Simulation summary

- amorphous Si-Al-O-N (cation ratio Si:Al = 75:25, N/(N+O) = 0.47): r²SCAN (remark: a learned potential made the glass) static dielectric constant ε_0 7.05
- amorphous Si-Al-O-N (cation ratio Si:Al = 73:27, N/(N+O) = 0.2): r²SCAN (remark: a learned potential made the glass) static dielectric constant ε_0 5.61
- amorphous Si24Ge15Se51S10: r²SCAN (remark: a learned potential made the glass) static dielectric constant ε_0 8.44
- amorphous Si-Al-O-N (cation ratio Si:Al = 94:6, N/(N+O) = 0.94): r²SCAN (remark: a learned potential made the glass) static dielectric constant ε_0 8.26
- amorphous ZnInHfMgOx (Zn:In:Hf:Mg = 55:29:8:8): r²SCAN (remark: a learned potential made the glass) static dielectric constant ε_0 14.9
- amorphous aluminum niobium oxide (Nb/(Al+Nb) = 0.21): r²SCAN (remark: a learned potential made the glass) static dielectric constant ε_0 11.8
- amorphous ZrHfAlOx (Zr:Hf:Al = 57:32:11): r²SCAN (remark: a learned potential made the glass) static dielectric constant ε_0 20.6
- amorphous Ge–Te–Se (33 at.% Ge, 17 at.% Te and 50 at.% Se): r²SCAN (remark: a learned potential made the glass) static dielectric constant ε_0 11.0